r2SCAN + T-matrix and Boltzmann transport gives a Hf dopant on a Mg site in MgO (charge state +2, free-carrier scattering neglected, defect concentration 1 × 10²⁰ cm⁻³) (remark: this method missed its lab check on dopants that give free carriers; the defect's scattering is probably a little low) an average phonon-defect scattering rate at 2 THz of 5.2 ns⁻¹, an average phonon-defect scattering rate at 3 THz of 67 ns⁻¹, an average phonon-defect scattering rate at 4 THz of 470 ns⁻¹, an average phonon-defect scattering rate at 6 THz of 110 ns⁻¹, an average phonon-defect scattering rate at 8 THz of 93 ns⁻¹ and an average phonon-defect scattering rate at 12 THz of 190 ns⁻¹.
PBEsol (partly with r2SCAN force constants) + T-matrix and Boltzmann transport gives a Be dopant on a Ga site in β-Ga$_2$O$_3$ in #12 (Ga_tet site, -1 charge state, n$_{def}$ = 1×10²⁰ cm⁻³, scattering by free carriers not included) (remark: the same calculation in r2SCAN missed its lab check on dopants that give free carriers; the defect's scattering is probably a little low; the change in the bonds probably reaches beyond the atoms calculated) an average phonon-defect scattering rate at 1.5 THz of 0.58 ns⁻¹, an average phonon-defect scattering rate at 2 THz of 2.7 ns⁻¹, an average phonon-defect scattering rate at 3 THz of 11 ns⁻¹, an average phonon-defect scattering rate at 4 THz of 43 ns⁻¹ and an average phonon-defect scattering rate at 6 THz of 83 ns⁻¹.
PBEsol (partly with r2SCAN force constants) + T-matrix and Boltzmann transport predicts that Hf on B's site in cubic BAs in F-43m (charge +1, Hf relaxed off the site, no free-carrier scattering, 1e20 defects/cm³) (remark: the same calculation in r2SCAN missed its lab check on dopants that give free carriers; from a small supercell, whose images affect the defect strongly) has an average phonon-defect scattering rate at 1.5 THz of 3.9 ns⁻¹, an average phonon-defect scattering rate at 2 THz of 49 ns⁻¹, an average phonon-defect scattering rate at 3 THz of 180 ns⁻¹, an average phonon-defect scattering rate at 4 THz of 140 ns⁻¹, an average phonon-defect scattering rate at 6 THz of 93 ns⁻¹ and an average phonon-defect scattering rate at 8 THz of 98 ns⁻¹.
HSE06 (partly with r2SCAN force constants) + T-matrix and Boltzmann transport gives Li at an interstitial site in zinc-blende BP (charge state +1, free-carrier scattering neglected, defect concentration 1 × 10²⁰ cm⁻³) (remark: the same calculation in r2SCAN missed its lab check on dopants that give free carriers) an average phonon-defect scattering rate at 1.5 THz of 0.0073 ns⁻¹, an average phonon-defect scattering rate at 2 THz of 0.023 ns⁻¹, an average phonon-defect scattering rate at 3 THz of 0.13 ns⁻¹, an average phonon-defect scattering rate at 4 THz of 0.44 ns⁻¹, an average phonon-defect scattering rate at 6 THz of 3.7 ns⁻¹ and an average phonon-defect scattering rate at 8 THz of 27 ns⁻¹.